Within ωB97M-V//PBE0-D3(BJ), the gas-phase reaction Ru(chd)(CO)3 → Ru(chd)(CO)2 + CO (chd: 1,3-cyclohexadiene) (remark: this method missed its lab check) is found to have a DH_298 (bond dissociation enthalpy) of 158.8 kJ mol⁻¹, a Gibbs free energy of reaction at 298 K and 1 bar of 110 kJ mol⁻¹, a Gibbs free energy of reaction at 500 K and 1 bar of 76 kJ mol⁻¹ and a Gibbs free energy of reaction at 700 K and 1 bar of 43 kJ mol⁻¹. the gas-phase reaction In(OH)2 → In(OH) + OH was studied in ωB97M-V//PBE0-D3(BJ) (remark: not checked against measurements), where its DH_298 (bond dissociation enthalpy) equals 172.7 kJ mol⁻¹, its Gibbs free energy of reaction at 298 K and 1 bar equals 133 kJ mol⁻¹, its Gibbs free energy of reaction at 500 K and 1 bar equals 106 kJ mol⁻¹ and its Gibbs free energy of reaction at 700 K and 1 bar equals 79 kJ mol⁻¹. Within r²SCAN-D4//PBE0-D3(BJ), the gas-phase reaction Si(SiMe3)4 → Si(SiMe3)3 + SiMe3 is found to have a DH_298 (bond dissociation enthalpy) of 297.6 kJ mol⁻¹. Within ωB97M-V//PBE0-D3(BJ), the gas-phase reaction IrCp(CO)(NMe3) → IrCp(CO) + NMe3 (remark: not checked against measurements; a ground state's spin is unsure) is found to have a DH_298 (bond dissociation enthalpy) of 163.2 kJ mol⁻¹, a Gibbs free energy of reaction at 298 K and 1 bar of 107 kJ mol⁻¹, a Gibbs free energy of reaction at 500 K and 1 bar of 68 kJ mol⁻¹ and a Gibbs free energy of reaction at 700 K and 1 bar of 29 kJ mol⁻¹. the gas-phase reaction RuCpMe(CO)2 → RuCpMe(CO) + CO was studied in CCSD(T)//PBE0-D3(BJ), where its DH_298 (bond dissociation enthalpy) equals 206.0 kJ mol⁻¹. the gas-phase reaction SiH3(NC4H8) → SiH3 + NC4H8 (NC4H8: pyrrolidino) was studied in CCSD(T)//PBE0-D3(BJ) (remark: not checked against measurements), where its DH_298 (bond dissociation enthalpy) equals 369.4 kJ mol⁻¹. the gas-phase reaction Ir(iPr-amd)(cod) → Ir(cod) + iPr-amd (cod: 1,5-cyclooctadiene, iPr-amd: N,N'-diisopropylacetamidinato) was studied in ωB97M-V//PBE0-D3(BJ) (remark: not checked against measurements), where its DH_298 (bond dissociation enthalpy) equals 469.2 kJ mol⁻¹, its Gibbs free energy of reaction at 298 K and 1 bar equals 401 kJ mol⁻¹, its Gibbs free energy of reaction at 500 K and 1 bar equals 352 kJ mol⁻¹ and its Gibbs free energy of reaction at 700 K and 1 bar equals 303 kJ mol⁻¹. Within ωB97M(2)//PBE0-D3(BJ), the gas-phase reaction ZnH(NEtMe) → Zn(NEtMe) + H is found to have a DH_298 (bond dissociation enthalpy) of 346.0 kJ mol⁻¹. Within PBE0-D3(BJ), the gas-phase reaction Ga(mmp) → Ga + mmp (mmp: 1-methoxy-2-methyl-2-propoxo) (remark: not checked against measurements) is found to have a DH_298 (bond dissociation enthalpy) of 404.4 kJ mol⁻¹ and a ΔS_rxn at 298 K and 1 bar of 133 J/(mol K). Within ωB97M(2)//PBE0-D3(BJ), the gas-phase reaction Co(CO)2(NO)(PEt3) → Co(CO)2(NO) + PEt3 (remark: this method missed its lab check; the functionals disagree widely; far from the other functionals) is found to have a DH_298 (bond dissociation enthalpy) of 311.6 kJ mol⁻¹. Within ωB97M(2)//PBE0-D3(BJ), the gas-phase reaction HfI(NMe2)3 → Hf(NMe2)3 + I (remark: not checked against measurements) is found to have a DH_298 (bond dissociation enthalpy) of 413.3 kJ mol⁻¹. Within r²SCAN-D4//PBE0-D3(BJ), the gas-phase reaction SnH2(NH2Me) → SnH2 + MeNH2 (remark: not checked against measurements) is found to have a DH_298 (bond dissociation enthalpy) of 104.5 kJ mol⁻¹. Within ωB97M(2)//PBE0-D3(BJ), the gas-phase reaction Co(acac)(CO)2 → Co(CO)2 + acac (acac: acetylacetonato) (remark: not checked against measurements; far from the other functionals; a ground state's spin is unsure) is found to have a DH_298 (bond dissociation enthalpy) of 312.1 kJ mol⁻¹. Within r²SCAN-D4//PBE0-D3(BJ), the gas-phase reaction Ga(SiH3)Cl2 → Ga(SiH3)Cl + Cl (remark: not checked against measurements) is found to have a DH_298 (bond dissociation enthalpy) of 412.6 kJ mol⁻¹. the gas-phase reaction Ti(C5Me5)(OMe)3 → Ti(C5Me5)(OMe)2 + OMe was studied in ωB97M-V//PBE0-D3(BJ) (remark: not checked against measurements), where its DH_298 (bond dissociation enthalpy) equals 340.0 kJ mol⁻¹, its Gibbs free energy of reaction at 298 K and 1 bar equals 286 kJ mol⁻¹, its Gibbs free energy of reaction at 500 K and 1 bar equals 248 kJ mol⁻¹ and its Gibbs free energy of reaction at 700 K and 1 bar equals 211 kJ mol⁻¹. the gas-phase reaction Hf(OH)(OMe)3 → Hf(OMe)3 + OH was studied in ωB97M-V//PBE0-D3(BJ) (remark: not checked against measurements), where its DH_298 (bond dissociation enthalpy) equals 537.9 kJ mol⁻¹, its Gibbs free energy of reaction at 298 K and 1 bar equals 491 kJ mol⁻¹, its Gibbs free energy of reaction at 500 K and 1 bar equals 457 kJ mol⁻¹ and its Gibbs free energy of reaction at 700 K and 1 bar equals 423 kJ mol⁻¹. the gas-phase reaction Cd(OH) → Cd + OH was studied in ωB97M-V//PBE0-D3(BJ) (remark: not checked against measurements), where its DH_298 (bond dissociation enthalpy) equals 142.9 kJ mol⁻¹, its Gibbs free energy of reaction at 298 K and 1 bar equals 116 kJ mol⁻¹, its Gibbs free energy of reaction at 500 K and 1 bar equals 97 kJ mol⁻¹ and its Gibbs free energy of reaction at 700 K and 1 bar equals 79 kJ mol⁻¹. Within CCSD(T)//PBE0-D3(BJ), the gas-phase reaction GaF3(NMe3) → GaF3 + NMe3 is found to have a DH_298 (bond dissociation enthalpy) of 189.7 kJ mol⁻¹. the gas-phase reaction MoF4(OH) → MoF3(OH) + F was studied in r²SCAN-D4//PBE0-D3(BJ), where its DH_298 (bond dissociation enthalpy) equals 452.0 kJ mol⁻¹. the gas-phase reaction AgCl(SMe2) → AgCl + Me2S was studied in ωB97M-V//PBE0-D3(BJ) (remark: not checked against measurements), where its DH_298 (bond dissociation enthalpy) equals 119.8 kJ mol⁻¹, its Gibbs free energy of reaction at 298 K and 1 bar equals 78 kJ mol⁻¹, its Gibbs free energy of reaction at 500 K and 1 bar equals 48 kJ mol⁻¹ and its Gibbs free energy of reaction at 700 K and 1 bar equals 19 kJ mol⁻¹. the gas-phase reaction PI3 → PI2 + I was studied in ωB97M(2)//PBE0-D3(BJ), where its DH_298 (bond dissociation enthalpy) equals 181.8 kJ mol⁻¹. the gas-phase reaction HfCl3(NEt2) → HfCl2(NEt2) + Cl was studied in CCSD(T)//PBE0-D3(BJ) (remark: not checked against measurements), where its DH_298 (bond dissociation enthalpy) equals 512.5 kJ mol⁻¹. Within PBE0-D3(BJ), the gas-phase reaction IrI4 → IrI3 + I (remark: not checked against measurements; a ground state's spin is unsure) is found to have a DH_298 (bond dissociation enthalpy) of 162.8 kJ mol⁻¹ and a ΔS_rxn at 298 K and 1 bar of 131 J/(mol K). Within CCSD(T)//PBE0-D3(BJ), the gas-phase reaction Ru(C2Me2)(CO)4 → Ru(CO)4 + butyne (C2Me2: 2-butyne, butyne: 2-butyne) is found to have a DH_298 (bond dissociation enthalpy) of 111.4 kJ mol⁻¹. the gas-phase reaction Si(CF3)Cl3 → Si(CF3)Cl2 + Cl was studied in r²SCAN-D4//PBE0-D3(BJ), where its DH_298 (bond dissociation enthalpy) equals 449.3 kJ mol⁻¹. Within ωB97M(2)//PBE0-D3(BJ), the gas-phase reaction SnF3(OH) → SnF3 + OH (remark: not checked against measurements) is found to have a DH_298 (bond dissociation enthalpy) of 363.4 kJ mol⁻¹. Within r²SCAN-D4//PBE0-D3(BJ), the gas-phase reaction InH2(nPr) → InH2 + nPr (remark: not checked against measurements) is found to have a DH_298 (bond dissociation enthalpy) of 223.8 kJ mol⁻¹. the gas-phase reaction BaMe2 → BaMe + Me was studied in PBE0-D3(BJ) (remark: not checked against measurements), where its DH_298 (bond dissociation enthalpy) equals 190.7 kJ mol⁻¹ and its ΔS_rxn at 298 K and 1 bar equals 112 J/(mol K). Within ωB97M-V//PBE0-D3(BJ), the gas-phase reaction GeMe2Cl2 → GeMeCl2 + Me is found to have a DH_298 (bond dissociation enthalpy) of 330.6 kJ mol⁻¹, a Gibbs free energy of reaction at 298 K and 1 bar of 280 kJ mol⁻¹, a Gibbs free energy of reaction at 500 K and 1 bar of 246 kJ mol⁻¹ and a Gibbs free energy of reaction at 700 K and 1 bar of 212 kJ mol⁻¹. Within ωB97M-V//PBE0-D3(BJ), the gas-phase reaction Cr(mmp)3 → Cr(mmp)2 + mmp (mmp: 1-methoxy-2-methyl-2-propoxo) (remark: not checked against measurements) is found to have a DH_298 (bond dissociation enthalpy) of 322.4 kJ mol⁻¹, a Gibbs free energy of reaction at 298 K and 1 bar of 250 kJ mol⁻¹, a Gibbs free energy of reaction at 500 K and 1 bar of 201 kJ mol⁻¹ and a Gibbs free energy of reaction at 700 K and 1 bar of 152 kJ mol⁻¹. Within CCSD(T)//PBE0-D3(BJ), the gas-phase reaction Mo(C2Me2)(CO)5 → Mo(CO)5 + butyne (C2Me2: 2-butyne, butyne: 2-butyne) is found to have a DH_298 (bond dissociation enthalpy) of 114.3 kJ mol⁻¹. Within PBE0-D3(BJ), the gas-phase reaction Zr(OtBu)4 → Zr(OtBu)3 + OtBu (remark: not checked against measurements) is found to have a DH_298 (bond dissociation enthalpy) of 467.5 kJ mol⁻¹ and a ΔS_rxn at 298 K and 1 bar of 184 J/(mol K).